{"formula": "triclinic InSeO3F", "sg": "No. 2", "case": "(0 0 1) slab, thickness t = 6.5 Å", "xc": "r²SCAN", "ionization potential [eV]": 7.2}
{"formula": "Ni2PtF8", "case": "(001) slab, thickness ≈ 8 Å, indices referred to the ordered cell, Cl substituted for the outermost F", "xc": "HSE06", "ionization potential [eV]": 8.4}
{"formula": "Na2PdCl6 (sodium hexachloropalladate)", "case": "two-dimensional crystal", "xc": "TPSS", "ionization potential [eV]": 7.9}
{"formula": "tetragonal Zr2PtGe2", "sg": "No. 127", "case": "(1 0 0) slab, thickness t = 6.5 Å", "xc": "GGA-PBEsol", "ionization potential [eV]": 3.8}
{"formula": "tetragonal Na2HgSnSe4", "sg": "No. 82", "case": "(1 0 0) slab, thickness t = 10.1 Å", "xc": "HSE06", "ionization potential [eV]": 6.0}
{"formula": "Rb2LiTiCl6", "sg": "P-3m1", "case": "(10-10) surface, 12.1 Å film", "xc": "r²SCAN", "ionization potential [eV]": 4.0}
{"formula": "Ba2SiO4", "sg": "P21/m", "case": "(010) surface, 11.4 Å film", "xc": "HSE06", "ionization potential [eV]": 6.2}
{"formula": "Pb3CdSeTe3", "sg": "Cm", "case": "(010) surface, 11.0 Å film", "xc": "LDA", "ionization potential [eV]": 4.7}
{"formula": "orthorhombic Y2CuO4", "sg": "No. 64", "case": "(1 1 0) slab, thickness t = 9.8 Å", "xc": "r²SCAN", "ionization potential [eV]": 4.9}
{"formula": "Cu2ZrS3", "case": "neutral S monovacancy (V_S) (next to 2 Cu and 2 Zr) in a sheet, 36-atom supercell", "xc": "HSE06", "remark": "doubtful", "ionization potential [eV]": 5.8}
{"formula": "monoclinic PbCO2Cl", "sg": "No. 12", "case": "(1 1 0) slab, thickness t = 12.4 Å", "xc": "LDA", "ionization potential [eV]": 6.9}
{"formula": "CdZn3Te4", "sg": "R3m", "case": "(11-20) surface, 6.5 Å film", "xc": "r²SCAN", "ionization potential [eV]": 5.5}
{"formula": "rhombohedral HgZn4STe4", "sg": "No. 160", "case": "(11-20) slab, thickness t = 4.3 Å", "xc": "HISS+SOC", "ionization potential [eV]": 6.1}
{"formula": "NaZnAsO4", "sg": "I-4", "case": "(100) surface, 12.8 Å film", "xc": "r²SCAN", "ionization potential [eV]": 7.2}
{"formula": "orthorhombic FrAuSe", "sg": "No. 63", "case": "(1 0 0) slab, thickness t = 3.6 Å", "xc": "GGA-PBEsol", "ionization potential [eV]": 3.9}
{"formula": "rhombohedral Cd4HgS3Se2", "sg": "No. 160", "case": "(0 1 0) slab, thickness t = 4.2 Å", "xc": "vdW-DF2", "ionization potential [eV]": 5.8}
{"formula": "rhombohedral KBiTe2", "sg": "No. 166", "case": "(11-20) slab, thickness t = 6.8 Å", "xc": "GGA-PBEsol", "ionization potential [eV]": 4.3}
{"formula": "CdI2-type cobalt bromide", "case": "two-dimensional crystal, 1-layer-thick film", "xc": "vdW-DF-cx+U+SOC", "ionization potential [eV]": 6.6}
{"formula": "HfSn4S9Se", "case": "neutral Se on the S site (Se_S) (site 3 of 9) in a sheet, 30-atom supercell", "xc": "N12-SX", "ionization potential [eV]": 6.7}
{"formula": "monoclinic ordered Hf0.6Zr0.4Se2", "sg": "No. 12", "case": "two-dimensional crystal, 2 layers thick", "xc": "vdW-DF3-opt1", "ionization potential [eV]": 5.7}
{"formula": "triclinic MgBi2F12", "sg": "No. 2", "case": "two-dimensional crystal, 2 layers thick", "xc": "HSE06+D3", "ionization potential [eV]": 12.3}
{"formula": "trigonal SrMn2F6", "sg": "No. 162", "case": "(10-11) slab, thickness t = 7.0 Å", "xc": "HISS", "ionization potential [eV]": 7.2}
{"formula": "hexagonal Ba3IrC3N3", "sg": "No. 176", "case": "(0001) slab, thickness t = 5.7 Å", "xc": "LDA", "ionization potential [eV]": 1.7}
{"formula": "hexagonal Sr2Au2PAs", "sg": "No. 187", "case": "(11-20) slab, thickness t = 6.6 Å", "xc": "HSE06", "ionization potential [eV]": 4.2}
{"formula": "monoclinic PbCdSn2Te4", "sg": "No. 12", "case": "(0 1 0) slab, thickness t = 11.1 Å", "xc": "HSE06", "ionization potential [eV]": 4.6}
{"formula": "Ba5Bi2O2", "sg": "C2/m", "case": "(010) surface, 11.1 Å film", "xc": "PBEsol+D3", "ionization potential [eV]": 1.6}
{"formula": "tetragonal Ti2RuNiSb2", "sg": "No. 122", "case": "(1 1 0) slab, thickness t = 4.2 Å", "xc": "r2SCAN+rVV10", "ionization potential [eV]": 4.2}
{"formula": "triclinic CsLiCdO2", "sg": "No. 2", "case": "(0 1 0) slab, thickness t = 5.6 Å", "xc": "HSE06", "ionization potential [eV]": 4.3}
{"formula": "SnPtO4", "case": "Ge replacing Sn (Ge_Sn) in a sheet, 25% Ge doping", "xc": "SCAN", "ionization potential [eV]": 7.7}
{"formula": "rhombohedral Mg3Bi2 (magnesium bismuthide)", "sg": "No. 167", "case": "(0001) slab, thickness t = 14.3 Å", "xc": "MS-PBEl", "ionization potential [eV]": 5.0}
{"formula": "Cd2ZnSeTe2", "sg": "Cmc21", "case": "(010) surface, 11.4 Å film", "xc": "r²SCAN", "ionization potential [eV]": 5.6}
{"formula": "tetragonal KTaN2", "sg": "No. 122", "case": "(1 1 0) slab, thickness t = 8.2 Å", "xc": "SCAN+rVV10", "ionization potential [eV]": 3.7}